clean surface of InGaZnO$_{4}$ in the amorphous phase, surface In atom (bonded to 3 O, and to C of the adsorbate; 0.5 Å below the adsorbate-free surface's top heavy atom) beside reacted (3-dimethylaminopropyl)dimethylindium (split into C6H15InN (on O) and CH3 (on In)), 0.86 nm⁻² coverage
functional: r²SCAN ΔSCF on r²SCAN+rVV10 geometries
remark: its lab check passed, but had no case like this; one small patch, and a learned potential made the glass; other products may be lower
XPS chemical shift of In 3d5/2 from the substrate component: -0.44 eV
In 3d5/2 XPS shift due to initial-state effects, measured from the substrate's own peak: -0.50 eV
final-state component of the In 3d5/2 CLS (referenced to the substrate line): 0.06 eV

Al$_{2}$O$_{3}$(0001) (α phase, bare surface), ligand transfer O* + CCl4 → O-CCl3* + Cl*, which hands Cl to a top Al atom (originally bonded to 3 O), surface unit cell of 1.37 nm²
functional: rev-vdW-DF2//r²SCAN+rVV10
remark: not checked against measurements
E$_{ads}$ before reaction (negative = bound): -0.63 eV

bare Co(0001), ordered monolayer of the carboxylic acid C9H18O2 (R-COOH → RCOO* + ½ H2, R = octyl), 3.81 molecules per nm², 1 per cell
functional: optB88-vdW on rev-vdW-DF2 geometries
remark: not checked against measurements
ΔE$_{rxn}$ per molecule (vs uncoated surface + gas, negative if favourable): -2.00 eV

HCHO/fluorinated m-HfO$_{2}$(-111) (18.3 F nm⁻²), molecular adsorption, coverage 0.76 nm⁻²
functional: r²SCAN+rVV10
remark: the surface is metastable, as it has a lower form; a bond of the surface opens
surface deformation energy: 0.50 eV
adsorbate deformation energy: 0.02 eV
interaction energy of the deformed adsorbate and surface: -1.54 eV
change in nonlocal dispersion energy on adsorption: -0.21 eV
ΔZPE_ads: 0.10 eV
highest adsorbate harmonic frequency: 3103 cm^-1

dipalladium silicide (space group P-62m), self-supporting film (orientation (0001), thickness 0.55 nm), film of 3 atomic layers at 300 K, two Pd/Si surface layers, each 1.75 Å from the adjacent Pd/Si layer as cleaved, current flow parallel to [11-20], from atomic-sphere projection weights
functional: r²SCAN
G$_{layer}$/G$_{total}$ (ballistic, layer 1 from the top, Pd/Si): 34.2 %
G$_{layer}$/G$_{total}$ (ballistic, layer 2 from the top, Pd/Si): 31.6 %

a-Si$_{3}$N$_{4}$ with 4.3 NH$_{2}$/nm² and 4.3 NH/nm², reaction Mo(CO)6 → MoC6O6(NH2)* (in which the surface's Si-N bond parts, with what it took from the surface in brackets) at a full inhibitor layer of CF3COOH (bound by CF3COOH + NH2* → C2O2F3* + NH3; 3.4 per nm²), 1.16 nm² surface unit cell
functional: r²SCAN+rVV10
remark: not checked against measurements; its edge-sharing tetrahedra may be unusually reactive; one patch of a glass that a learned potential made; the slab has a lower form
transition-state energy referenced to the reactants at infinite separation: 1.56 eV
activation energy from the adsorbed state: 2.25 eV
transition-state energy difference between the inhibited and uninhibited surfaces (inhibited − uninhibited, each at its best site): 0.56 eV
ΔE$_{r}$ for forming the adsorbed products from the non-interacting reactants: -0.28 eV

a single Mo adatom on Ru(0001) with Ag in a quarter of its top layer
functional: transition-state theory on PBEsol
remark: not checked against measurements; the added element's arrangement is assumed; the prefactor is assumed, and may be tenfold off
k$_{ex}$ per path, adatom ↔ surface atom (T = 25 °C): 7.4e-26 s⁻¹
k$_{ex}$ per path, adatom ↔ surface atom (T = 100 °C): 2.7e-18 s⁻¹
k$_{ex}$ per path, adatom ↔ surface atom (T = 250 °C): 1.1e-09 s⁻¹
k$_{ex}$ per path, adatom ↔ surface atom (T = 400 °C): 6.9e-05 s⁻¹

gas-phase reaction SbCl3(NCMe) → SbCl3 + MeCN, NCMe: acetonitrile
functional: r²SCAN-D4//PBE0-D3(BJ)
remark: not checked against measurements; a ligand is only loosely held
BDE at 298 K: 28.8 kJ/mol